Calculated properties

ZrZnCuIn (F-43m) by PET-MAD-S 1.6 (machine-learned potential) → lowest optical phonon at the zone centre (negative if imaginary) 133.2 cm⁻¹